Calculated properties

Q: What does HSE06 give for an As dangling bond (backed by one As, one Ga and one In) with added S near the interface of Al2O3 on As-terminated In0.5Ga0.5As(001) (0.9 Å into the In0.5Ga0.5As from interface 1, the upper As-terminated (001) face of In0.5Ga0.5As against Al2O3) (remark: one site in one model; one charge is only metastable; a lower structure may be missing; the passivant also bonds to other atoms; includes a wider rearrangement of the stack; this method missed its lab check)?
A: The +1/0 trap level above the In0.5Ga0.5As valence band edge is -0.09 eV, the +1/-1 trap level above the In0.5Ga0.5As valence band edge is -0.23 eV and the 0/-1 trap level above the In0.5Ga0.5As valence band edge is -0.38 eV.